DFT results

At the r2SCAN ΔSCF on r2SCAN+rVV10 geometries level, a surface Zr atom (bonded to 6 O, and to F of the adsorbate; 1.7 Å below the adsorbate-free surface's top heavy atom) beside reacted HF (split into F (on Zr) and H (on O)) on ZrO2(-111) (monoclinic, hydroxylated, bridging OH at 4.5 nm⁻²) (adsorption density 0.75 nm⁻²) (remark: its lab check passed, but had no case like this; other products may be lower; less sure for a transition metal in a compound) shows a zirconium 3d5/2 core-electron binding energy shift (ΔCEBE) from the same level in the substrate of 0.16 eV, a ΔBE_initial(Zr 3d5/2) vs. substrate peak of -0.03 eV and a screening component of the substrate-referenced zirconium 3d5/2 binding-energy shift of 0.19 eV.